DFT results

| Compound | Space group | Case | Method | Calculated widest gap near the Fermi level [eV] | Calculated gap between filled and empty levels [eV] |
|---|---|---|---|---|---|
| BeZn3S4 | P-43m | Cd substituting for Zn, 1 in 12 | r2SCAN+rVV10 | 3.194 | 3.194 |